Calculated properties

ZnP₂ (zinc diphosphide) (Pna2₁) was studied in r²SCANh, where its net moment equals 0.00 μB/atom.